DFT results

Compound & System & Functional & Maximum Hirshfeld atomic spin population for Cl & Hirshfeld spin population on the tetrahydrofuran ligand \\
\hline
gaseous NbCl5(thf)⁺ & doublet, cation of: pentachloro(tetrahydrofuran)niobium & ωB97X-D3(BJ) & 0.50 & 0.00 \\